LDA run on tetragonal In1 Mn1 Pd2 [I4/mmm] finished: computed VBM–CBM gap = 0.0 eV
MACE-MPA-0+D3(BJ) (machine-learned potential) run on tetragonal Ge1 O7 Sr3 Ti1 [I4mm] finished: G_VRH = 87.79 GPa, Hill Young's modulus EH = 218.9 GPa, C11 = 259.5 GPa, C12 = 76.03 GPa, C13 = 90.88 GPa, C33 = 261.5 GPa
rev-vdW-DF2 run on ICl3 [P-1] finished: hole eff. mass (directional harmonic avg.) = 2.078 mₑ
B1WC run on cubic Be3 Mg1 Se4 [P-43m], ε_biax = -1.5% in the (001) plane finished: volume per atom = 19 Å³/atom